At2 Sn1 [No. 166] by LDA → harmonic mean of the directional hole effective masses 0.326 m_0
ordered Zr₀.₇₅Hf₀.₂₅O₂ [No. 25] by r2SCAN (remark: doubtful) → harmonic mean of the directional hole effective masses 1.599 m_0
Au1 F6 Rb1 [No. 166] by LDA → harmonic mean of the directional hole effective masses 4.135 m_0
ordered Hf₀.₈Zr₀.₂S₂ [No. 12] by r2SCAN+D3(BJ) → harmonic mean of the directional hole effective masses 0.784 m_0